Simulation summary

Compound & Symmetry & System & Functional & Remark & Result \\
\hline
Cs & Im-3m & - & r2SCAN & - & density of states within about 0.2 eV of the Fermi level 1.180 states/eV per atom; mean Fermi velocity 6.159 10⁵ m/s \\
SnReTe4 & P3m1, No. 156 & - & r2SCAN+rVV10 & - & density of states within about 0.2 eV of the Fermi level 0.776 states/eV per atom \\
FePtNi6 & P4/mmm, No. 123 & +3.38% shear, axes [100] and [001] & PBE & - & density of states within about 0.2 eV of the Fermi level 1.181 states/eV per atom; spin polarisation near the Fermi level -65.18 %; largest spin moment on one atom 2.898 μB \\
RePtNiGa & F-43m & on the lattice of MnPtNiGa & PBEsol & - & density of states within about 0.2 eV of the Fermi level 1.138 states/eV per atom; mean Fermi velocity 2.593 10⁵ m/s; largest spin moment on one atom 0.000 μB \\
delta-Ni2Al3 & P-3m1 & - & SCAN & - & density of states within about 0.2 eV of the Fermi level 0.247 states/eV per atom \\
MoReS2Te2 & P3m1 & - & PBE+D3(BJ) & - & density of states within about 0.2 eV of the Fermi level 0.430 states/eV per atom \\
L12 MnNi3 & Pm-3m & - & PBEsol & - & density of states within about 0.2 eV of the Fermi level 1.140 states/eV per atom; spin polarisation near the Fermi level 11.64 %; shear modulus (Hill average) 105.3 GPa; Young's modulus (Hill average) 269.1 GPa; elastic constant C11 288.1 GPa; elastic constant C12 159.1 GPa \\
Ni3Al4 & C2/m, No. 12 & - & PBEsol & - & density of states within about 0.2 eV of the Fermi level 0.257 states/eV per atom \\
IrNiGeSi & Pm, No. 6 & (001) plane strained biaxially by -2.25% & SCAN & - & density of states within about 0.2 eV of the Fermi level 0.324 states/eV per atom \\
ZrVN2 & P4/mmm, No. 123 & - & PBE & - & density of states within about 0.2 eV of the Fermi level 0.708 states/eV per atom; mean Fermi velocity 3.871 10⁵ m/s \\
Sc3CdC & Pm-3m & - & PBE & - & density of states within about 0.2 eV of the Fermi level 1.296 states/eV per atom; shear modulus (Hill average) 47.85 GPa; Young's modulus (Hill average) 122.4 GPa; elastic constant C11 133.2 GPa; elastic constant C12 72.03 GPa; elastic constant C44 64.58 GPa \\
Ge2SiC & P3m1 & - & RPBE & doubtful & density of states within about 0.2 eV of the Fermi level 0.125 states/eV per atom \\